When an O atom (neighbours Ga at 1.85 Å (which has 4 O), Zn at 1.93 Å (4 O), In at 2.11 Å (5 O), Zn at 2.41 Å (5 O)) in amorphous InGaZnO4 of low density (5.53 g/cm³) (defect-free, quenched sample 2) is calculated with DFT-r2SCAN (remark: not checked against measurements; a learned potential made the glass), the initial-state O 1s binding energy relative to the average for oxygen in the defect-free film is -0.07 eV.